1. cubic C7Si [P-43m, cubic], +1% (001) biaxial strain: DFT-PBE ρ 3.311 g/cc, average distance from each atom to its closest neighbor 1.641 Å, minimum first-shell distance around Si 1.772 Å, largest Si–ligand distance in the first coordination shell 1.772 Å, ε⊥ (normal to the (001) plane) -0.408 %